formula	space group	system	method	remark	result
Sn₂CuAu	P3̄m1, no. 164	-	PET-MAD-S 1.6 (machine-learned potential)	-	mean atomic volume 20.7 Å3/atom
Ag₃Cd₂Eu	Cmmm, no. 65	-	LDA (VWN)	-	theoretical band gap 0.00 eV
ScBa2NbO6	P4/mmm	-	DFT (PBE)	-	theoretical band gap 0.61 eV
MnCo	R3̄m, no. 166	-	DFT (PBEsol)	doubtful	net spin moment 0.17 μ_B/atom
Ti₄GaC₂Bi	P6̄m2, no. 187	-0.75% uniaxial strain along [0001]	DFT (PBE)	-	theoretical band gap 0.00 eV
Ru₄NbTaTi₂	P4/mmm, no. 123	-	DFT (PBE)	-	mean atomic volume 15.3 Å3/atom
MgCdSn2O6	R3	+1.5% biaxial strain in the (10-10) plane, other dimensions held	PBEsol+D3	-	average electron effective mass 0.21 mₑ
Zn₂NCl	P3m1, no. 156	+2% biaxial strain in the (0001) plane	DFT-LDA	without LO-TO splitting	highest-frequency Γ mode without LO–TO splitting 627 cm^-1